Computed values

[CHGNet 0.3.0 (machine-learned potential)] GaAlN2 in Pna21, (010) surface, 12.6 Å film: surface energy per unit area = 1.36 J m⁻²
[DFT (PBEsol)] V-Mo compound VMo₆ in R3̄m, (0001) facet, 6.3 Å film: surface energy per unit area = 3.44 J m⁻²
[DFT (r2SCAN)] tantalum manganese silicide Ta₂Mn₃Si in P6₃/mmc, (101̄0) facet, 8.3 Å film (remark: doubtful): surface energy per unit area = 2.84 J m⁻²
[hybrid DFT (HSE06)] CsC₂N₅ in C2/c, (001) facet, 12.0 Å film: surface energy per unit area = 0.05 J m⁻²
[DFT-LDA] cobalt nickel silicide Co₃Ni₂Si₅ in P4/mmm, (110) facet, 7.9 Å film (remark: doubtful: it includes the strain energy of another functional's geometry): surface energy per unit area = 1.09 J m⁻²
[BEEF-vdW] calcium chromium oxide Ca₂Cr₃O₈ in C2/m, (110) facet, 15.3 Å film (remark: doubtful: it includes the strain energy of another functional's geometry): surface energy per unit area = 0.70 J m⁻²
[DFT (PBEsol)] chromium manganese zinc fluoride Cr₂MnZnF₈ in C2/m, (100) facet, 6.8 Å film (remark: not the ground state): surface energy per unit area = 0.46 J m⁻²
[optB88-vdW] Sc3Ru2PdIn3 in P-62m, (10-10) surface, 6.6 Å film (remark: doubtful: it includes the strain energy of another functional's geometry): surface energy per unit area = 1.45 J m⁻²
[DFT-LDA] Ag-Al compound AgAl₈ in I4/mmm, (101) facet, 10.9 Å film (remark: doubtful: it includes the strain energy of another functional's geometry): surface energy per unit area = 1.15 J m⁻²
[DFT (PBEsol)] Hf-Ti-Pd-Al compound HfTiPd₄Al₂ in P6̄m2, (112̄0) facet, 10.6 Å film: surface energy per unit area = 1.94 J m⁻²
[DFT (PBEsol)] NaRhSe2 in R-3m, (11-20) surface, 5.7 Å film: surface energy per unit area = 0.87 J m⁻²
[hybrid DFT (HSE06)] RuRh2Pt6 in C2/m, (010) surface, 3.9 Å film (remark: doubtful: it includes the strain energy of another functional's geometry): surface energy per unit area = 2.30 J m⁻²
[DFT (r2SCAN)] La3Zn2 in I4/mmm, (101) surface, 11.0 Å film: surface energy per unit area = 0.98 J m⁻²
[DFT (r2SCAN)] niobium manganese arsenide NbMnAs in P6̄2m, (101̄0) facet, 11.1 Å film (remark: not the ground state; doubtful): surface energy per unit area = 1.38 J m⁻²
[hybrid DFT (HSE06)] CoSe2 in Fd-3m, (001) surface, 11.9 Å film (remark: doubtful: it includes the strain energy of another functional's geometry): surface energy per unit area = 0.85 J m⁻²
[HSE12] Ca-Y-Rh-Sn compound CaYRh₄Sn₂ in P6̄m2, (112̄0) facet, 6.7 Å film (remark: doubtful: it includes the strain energy of another functional's geometry): surface energy per unit area = 1.35 J m⁻²